formula & case & functional & remark & harmonic normal-mode frequency [1/cm] \\
\hline
α-cristobalite SiO2(101) with 2.4 OSiMe3 and 2.4 OH per nm² & band of the Si-O stretch of O bonded to Hf and Si (mixed with the Hf-O stretch of O bonded to Hf and Si; one mode per cell) at the reacting site after the step O-H* + HfCl4 → O-HfCl3* + HCl, 1.6 nm² cell & rev-vdW-DF2 & such values missed their lab check in r2SCAN+rVV10; one of several forms of this termination; the product may have lower forms & 944 \\